{"compound": "orthorhombic GaPt2La2", "space_group": "Cmmm, no. 65", "method": "r2SCAN", "states at Fermi level with spin-orbit coupling [per eV per atom]": 0.61}
{"compound": "monoclinic LaCa2BaTe4", "space_group": "P2/m, no. 10", "method": "r2SCAN+rVV10", "states at Fermi level with spin-orbit coupling [per eV per atom]": 0.32}